{"formula": "Ba3Mo2O7", "sg": "I4/mmm", "xc": "HSE06, on the structure from r²SCAN+U", "high-frequency dielectric constant ε∞": 5.90}
{"formula": "Mg4HgS5", "sg": "R3m", "xc": "r²SCANh", "high-frequency dielectric constant ε∞": 4.31, "frequency of the lowest Γ-point optical mode [cm-1]": 28, "highest Γ-point phonon frequency including LO–TO splitting [cm-1]": 426}
{"formula": "CuMg2V2O8", "sg": "P21/c", "xc": "HSE06, on the structure from r²SCAN", "high-frequency dielectric constant ε∞": 3.87}
{"formula": "3R-copper(I) gallium oxide", "xc": "r²SCANh", "high-frequency dielectric constant ε∞": 5.02, "frequency of the lowest Γ-point optical mode [cm-1]": 133, "highest Γ-point phonon frequency including LO–TO splitting [cm-1]": 772}
{"formula": "Ba4SbCl5", "sg": "Immm", "xc": "HSEsol", "high-frequency dielectric constant ε∞": 3.69, "frequency of the lowest Γ-point optical mode [cm-1]": 42, "highest Γ-point phonon frequency including LO–TO splitting [cm-1]": 193}
{"formula": "Ga2Te3", "sg": "Cc", "xc": "r2SCAN", "high-frequency dielectric constant ε∞": 9.57, "frequency of the lowest Γ-point optical mode [cm-1]": 40, "highest Γ-point phonon frequency including LO–TO splitting [cm-1]": 239}
{"formula": "xenotime-type dysprosium orthoarsenate", "xc": "r²SCANh", "high-frequency dielectric constant ε∞": 3.24, "frequency of the lowest Γ-point optical mode [cm-1]": 95, "highest Γ-point phonon frequency including LO–TO splitting [cm-1]": 958}
{"formula": "orthorhombic dysprosium orthoaluminate", "xc": "PBE0", "high-frequency dielectric constant ε∞": 3.72, "frequency of the lowest Γ-point optical mode [cm-1]": 100, "highest Γ-point phonon frequency including LO–TO splitting [cm-1]": 765}
{"formula": "lithium beryllium silicate", "sg": "Pc", "xc": "HSE06", "high-frequency dielectric constant ε∞": 2.63, "frequency of the lowest Γ-point optical mode [cm-1]": 208, "highest Γ-point phonon frequency including LO–TO splitting [cm-1]": 1076}
{"formula": "BaSr2O3", "sg": "P-3m1", "xc": "PBE0", "high-frequency dielectric constant ε∞": 3.48, "frequency of the lowest Γ-point optical mode [cm-1]": 66, "highest Γ-point phonon frequency including LO–TO splitting [cm-1]": 454}
{"formula": "Ag2HgO2", "sg": "P43212", "xc": "HSEsol", "high-frequency dielectric constant ε∞": 6.17, "frequency of the lowest Γ-point optical mode [cm-1]": 31, "highest Γ-point phonon frequency including LO–TO splitting [cm-1]": 669}
{"formula": "Na3Co2AlO6", "sg": "P-3m1", "xc": "r²SCAN+U", "high-frequency dielectric constant ε∞": 4.16, "frequency of the lowest Γ-point optical mode [cm-1]": 78, "highest Γ-point phonon frequency including LO–TO splitting [cm-1]": 818, "lowest polar transverse optical phonon frequency ωTO [cm-1]": 207, "birefringence Δn at zero frequency": 0.678}
{"formula": "Zr3SiO8", "sg": "I-42m", "xc": "r2SCAN", "high-frequency dielectric constant ε∞": 4.62, "frequency of the lowest Γ-point optical mode [cm-1]": 131, "highest Γ-point phonon frequency including LO–TO splitting [cm-1]": 926, "mean infrared-active phonon frequency [cm-1]": 201}
{"formula": "zirconium(IV) selenide", "sg": "P-3m1", "xc": "HSE06+D3", "high-frequency dielectric constant ε∞": 10.89, "frequency of the lowest Γ-point optical mode [cm-1]": 122, "highest Γ-point phonon frequency including LO–TO splitting [cm-1]": 282}
{"formula": "chalcopyrite MgSiAs2", "sg": "I-42d", "xc": "r2SCAN", "high-frequency dielectric constant ε∞": 8.66}
{"formula": "Sm3CuGeS7", "sg": "P63", "xc": "r²SCANh", "high-frequency dielectric constant ε∞": 6.69, "frequency of the lowest Γ-point optical mode [cm-1]": 50, "highest Γ-point phonon frequency including LO–TO splitting [cm-1]": 449}
{"formula": "Mg3BiSb", "sg": "P3m1", "xc": "r2SCAN", "high-frequency dielectric constant ε∞": 12.81}
{"formula": "SrLaMgRuO6", "sg": "P21", "xc": "HSE06, on the structure from r²SCAN", "high-frequency dielectric constant ε∞": 4.81}
{"formula": "barium zinc oxide", "sg": "P3121", "xc": "B3LYP", "high-frequency dielectric constant ε∞": 3.59, "frequency of the lowest Γ-point optical mode [cm-1]": 69, "highest Γ-point phonon frequency including LO–TO splitting [cm-1]": 604}
{"formula": "Na2HgI4", "sg": "I-42m", "xc": "r2SCAN", "high-frequency dielectric constant ε∞": 3.56}
{"formula": "Sc3AlO6", "sg": "R-3", "xc": "HSE06", "high-frequency dielectric constant ε∞": 3.74, "frequency of the lowest Γ-point optical mode [cm-1]": 177, "highest Γ-point phonon frequency including LO–TO splitting [cm-1]": 772, "mean infrared-active phonon frequency [cm-1]": 389}
{"formula": "Ba2Hf7O16", "sg": "R-3", "xc": "PBE0", "high-frequency dielectric constant ε∞": 4.09, "frequency of the lowest Γ-point optical mode [cm-1]": 88, "highest Γ-point phonon frequency including LO–TO splitting [cm-1]": 779}
{"formula": "BaHf(PO4)2", "sg": "C2/m", "xc": "HSE06", "high-frequency dielectric constant ε∞": 2.71, "frequency of the lowest Γ-point optical mode [cm-1]": 34, "highest Γ-point phonon frequency including LO–TO splitting [cm-1]": 1216}
{"formula": "LiHgPO4", "sg": "Pnma", "xc": "r²SCANh", "high-frequency dielectric constant ε∞": 3.22, "frequency of the lowest Γ-point optical mode [cm-1]": -115, "highest Γ-point phonon frequency including LO–TO splitting [cm-1]": 1153}
{"formula": "BGGS", "sg": "P1", "xc": "r²SCANh", "high-frequency dielectric constant ε∞": 5.08, "frequency of the lowest Γ-point optical mode [cm-1]": 54, "highest Γ-point phonon frequency including LO–TO splitting [cm-1]": 428}
{"formula": "Zn2GaO2N", "sg": "Cmc21", "xc": "r²SCANh", "high-frequency dielectric constant ε∞": 4.36, "frequency of the lowest Γ-point optical mode [cm-1]": 109, "highest Γ-point phonon frequency including LO–TO splitting [cm-1]": 755}
{"formula": "KNaTiO3", "sg": "C2/c", "xc": "HSE06", "high-frequency dielectric constant ε∞": 2.95, "frequency of the lowest Γ-point optical mode [cm-1]": 70, "highest Γ-point phonon frequency including LO–TO splitting [cm-1]": 882}
{"formula": "Na5Mn3Sb2O10", "sg": "P1", "xc": "PBEsol+U, on the structure from r²SCAN+U", "high-frequency dielectric constant ε∞": 4.35}
{"formula": "monoclinic double perovskite Lu2NiMnO6", "xc": "HSE06, on the structure from r²SCAN+U", "high-frequency dielectric constant ε∞": 5.30}
{"formula": "Ca2MoO5", "sg": "C2", "xc": "r²SCANh", "high-frequency dielectric constant ε∞": 3.40, "frequency of the lowest Γ-point optical mode [cm-1]": 166, "highest Γ-point phonon frequency including LO–TO splitting [cm-1]": 890}
{"formula": "Cu2InBSe4", "sg": "I-4", "xc": "r2SCAN", "high-frequency dielectric constant ε∞": 9.33, "frequency of the lowest Γ-point optical mode [cm-1]": 60, "highest Γ-point phonon frequency including LO–TO splitting [cm-1]": 531, "inverse effective dielectric constant (1/ε∞ − 1/ε_0)": 0.0224}
{"formula": "Hg2Nb2O7", "sg": "Fd-3m", "xc": "r2SCAN", "high-frequency dielectric constant ε∞": 6.90, "frequency of the lowest Γ-point optical mode [cm-1]": -109, "highest Γ-point phonon frequency including LO–TO splitting [cm-1]": 872}